First-principles data

We ran DFT-r2SCAN on Sr6PtAg5 [Cmmm] and found that its reflectance (λ = 450 nm) is 49 %, its reflectance (λ = 550 nm) is 48 %, its reflectance (λ = 633 nm) is 45 % and its reflectance (λ = 650 nm) is 44 %. We ran DFT-r2SCAN on YAgIn3 [I4mm] and found that its reflectance (λ = 450 nm) is 64 %, its reflectance (λ = 550 nm) is 63 %, its reflectance (λ = 633 nm) is 62 % and its reflectance (λ = 650 nm) is 63 %. We ran DFT-r2SCAN on Cu7Ag [Fmmm] and found that its reflectance (λ = 450 nm) is 57 %, its reflectance (λ = 550 nm) is 66 %, its reflectance (λ = 633 nm) is 72 % and its reflectance (λ = 650 nm) is 74 %. We ran DFT-r2SCAN on CoNiPd4 [Cmmm] and found that its reflectance (λ = 450 nm) is 64 %, its reflectance (λ = 550 nm) is 69 %, its reflectance (λ = 633 nm) is 70 % and its reflectance (λ = 650 nm) is 70 %. When ScZrGe2 [P2/c] is calculated with DFT-r2SCAN, the reflectance (λ = 450 nm) is 47 %, the reflectance (λ = 550 nm) is 47 %, the reflectance (λ = 633 nm) is 51 % and the reflectance (λ = 650 nm) is 51 %. We ran DFT-r2SCAN on Y2Zn4GaAl3 [P-4m2] and found that its reflectance (λ = 450 nm) is 55 %, its reflectance (λ = 550 nm) is 58 %, its reflectance (λ = 633 nm) is 56 % and its reflectance (λ = 650 nm) is 56 %. We ran r2SCAN+rVV10 on In7Sn2Bi3 [P2/m] and found that its reflectance (λ = 450 nm) is 83 %, its reflectance (λ = 550 nm) is 82 %, its reflectance (λ = 633 nm) is 82 % and its reflectance (λ = 650 nm) is 82 %. We ran DFT-r2SCAN on LaNiAuAl2 [P4/nmm] and found that its reflectance (λ = 450 nm) is 49 %, its reflectance (λ = 550 nm) is 47 %, its reflectance (λ = 633 nm) is 54 % and its reflectance (λ = 650 nm) is 54 %. We ran DFT-r2SCAN on ZrFe2P2 [I4/mmm] and found that its reflectance (λ = 450 nm) is 42 %, its reflectance (λ = 550 nm) is 44 %, its reflectance (λ = 633 nm) is 45 % and its reflectance (λ = 650 nm) is 46 %. We ran DFT-r2SCAN on Zr2Pd3Au3 [R32] and found that its reflectance (λ = 450 nm) is 44 %, its reflectance (λ = 550 nm) is 57 %, its reflectance (λ = 633 nm) is 55 % and its reflectance (λ = 650 nm) is 55 %. When Ni8AlGe2 [Immm] is calculated with DFT-r2SCAN, the reflectance (λ = 450 nm) is 48 %, the reflectance (λ = 550 nm) is 61 %, the reflectance (λ = 633 nm) is 66 % and the reflectance (λ = 650 nm) is 67 %. When Ca3Mg2In4 [C2/m] is calculated with DFT-r2SCAN, the reflectance (λ = 450 nm) is 60 %, the reflectance (λ = 550 nm) is 62 %, the reflectance (λ = 633 nm) is 66 % and the reflectance (λ = 650 nm) is 66 %. When Ba2GaAl2 [C2/m] is calculated with DFT-r2SCAN, the reflectance (λ = 450 nm) is 46 %, the reflectance (λ = 550 nm) is 41 %, the reflectance (λ = 633 nm) is 44 % and the reflectance (λ = 650 nm) is 44 %. When ZrAu6In [C2/m] is calculated with DFT-r2SCAN, the reflectance (λ = 450 nm) is 59 %, the reflectance (λ = 550 nm) is 61 %, the reflectance (λ = 633 nm) is 65 % and the reflectance (λ = 650 nm) is 66 %. We ran DFT-r2SCAN on cubic Laves phase YbRh2 and found that its reflectance (λ = 450 nm) is 57 %, its reflectance (λ = 550 nm) is 69 %, its reflectance (λ = 633 nm) is 74 % and its reflectance (λ = 650 nm) is 74 %. When calcium ruthenium trioxide (CaRuO3) [R-3c] is calculated with DFT-r2SCAN, the reflectance (λ = 450 nm) is 26 %, the reflectance (λ = 550 nm) is 22 %, the reflectance (λ = 633 nm) is 18 % and the reflectance (λ = 650 nm) is 17 %. We ran DFT-r2SCAN on ScAu5 [Cmmm] and found that its reflectance (λ = 450 nm) is 42 %, its reflectance (λ = 550 nm) is 47 %, its reflectance (λ = 633 nm) is 59 % and its reflectance (λ = 650 nm) is 61 %. When Pd2Ag3Au2 [C2/m] is calculated with DFT-r2SCAN, the reflectance (λ = 450 nm) is 52 %, the reflectance (λ = 550 nm) is 56 %, the reflectance (λ = 633 nm) is 61 % and the reflectance (λ = 650 nm) is 62 %. We ran DFT-r2SCAN on WMo15 [Cmmm] and found that its reflectance (λ = 450 nm) is 60 %, its reflectance (λ = 550 nm) is 59 %, its reflectance (λ = 633 nm) is 59 % and its reflectance (λ = 650 nm) is 59 %. When La6S5 [C2/m] is calculated with r2SCAN+rVV10, the reflectance (λ = 450 nm) is 22 %, the reflectance (λ = 550 nm) is 41 %, the reflectance (λ = 633 nm) is 55 % and the reflectance (λ = 650 nm) is 57 %. When Sr2AgZn5 [Cmcm] is calculated with DFT-r2SCAN, the reflectance (λ = 450 nm) is 69 %, the reflectance (λ = 550 nm) is 69 %, the reflectance (λ = 633 nm) is 72 % and the reflectance (λ = 650 nm) is 72 %. We ran DFT-r2SCAN on YPdGa [P-6m2] and found that its reflectance (λ = 450 nm) is 45 %, its reflectance (λ = 550 nm) is 64 %, its reflectance (λ = 633 nm) is 65 % and its reflectance (λ = 650 nm) is 65 %. We ran DFT-r2SCAN on Sc2HfTiN4 [P2/m] and found that its reflectance (λ = 450 nm) is 16 %, its reflectance (λ = 550 nm) is 15 %, its reflectance (λ = 633 nm) is 57 % and its reflectance (λ = 650 nm) is 62 %. We ran DFT-r2SCAN on CaLaIn2 [Fm-3m] and found that its reflectance (λ = 450 nm) is 66 %, its reflectance (λ = 550 nm) is 69 %, its reflectance (λ = 633 nm) is 62 % and its reflectance (λ = 650 nm) is 61 %.